First-principles data

| compound | system | theory | remark | energy relative to the mean of the two neighbouring charge states (positive if this form is never stable) [eV] |
|---|---|---|---|---|
| a-InGaZnO$_4$ obtained at a quenching rate of 3 K ps⁻¹ | O vacancy (charge +1; the missing O was bonded to 1 Ga and 3 Zn; nearest metals Ga at 1.8 Å, Zn at 2.1 Å, Zn at 2.9 Å, Zn at 3.1 Å and Ga at 3.3 Å) | HSE06 | not checked against measurements; a learned potential made the glass; it may ionize in a larger cell | 0.62 |